## CsLaCdTe3 (Cmcm, #63)
HSE results
calculated minimum vertical gap between the valence and conduction bands: 2.45 eV

## BiCuMo2O8 (I-4, #82)
HSE results
calculated minimum vertical gap between the valence and conduction bands: 2.22 eV